{"formula": "Ba5 Ca1 Te6", "sg": "#12", "xc": "r²SCAN and r²SCAN+rVV10", "εs": 12}
{"formula": "Cl2 Co2 O4 Sr3", "sg": "#139", "xc": "r²SCAN+U and HSE06", "εs": 11}
{"formula": "Ga4 O7 Sn1", "sg": "#31", "xc": "r2SCAN", "εs": 8}
{"formula": "Cs1 Gd1 Mn1 Se3", "sg": "#63", "xc": "r²SCAN+rVV10 and HSE06", "εs": 10}
{"formula": "CaLa2HfO6", "sg": "P21/c", "xc": "r2SCAN", "εs": 30}
{"formula": "O1 P1 Sc1 Sr1", "sg": "#26", "xc": "r2SCAN", "εs": 11}
{"formula": "C3H11NO7P2Zn", "sg": "#2", "xc": "r²SCAN and r²SCAN+rVV10", "εs": 5}
{"formula": "B1 H1 O4 Zn2", "sg": "#4", "xc": "r2SCAN", "εs": 6}
{"formula": "CuNi(CN)4 (copper tetracyanonickelate)", "sg": "#63", "xc": "r²SCAN+rVV10 and HSE06", "εs": 4}
{"formula": "Ba1 Ca1 Cd1 Sb2", "sg": "#36", "xc": "r²SCAN and r²SCAN+rVV10", "εs": 18}
{"formula": "K3FeO3", "sg": "C2/m", "xc": "r²SCAN+U and HSE06", "εs": 8}
{"formula": "beta-Rb2CO3", "sg": "Pnma", "xc": "r2SCAN", "εs": 6, "observed": "Rb2CO3 (P21/c): static permittivity = 6.7 (292 K, at 0.167 MHz)"}
{"formula": "orthorhombic BaF2", "sg": "Pnma", "xc": "r2SCAN", "εs": 11, "observed": "BaF2 (fluorite, Fm-3m): static permittivity = 7.33"}
{"formula": "La1 Sc1 Se6 Y2", "sg": "#146", "xc": "r²SCAN and r²SCAN+rVV10", "εs": 17}
{"formula": "Nd2NiO4", "sg": "Cmce", "xc": "r²SCAN+U and HSE06", "εs": 35}
{"formula": "Ag1 La1 Se2 Sr1 Te1", "sg": "#63", "xc": "r²SCAN and r²SCAN+rVV10", "εs": 14}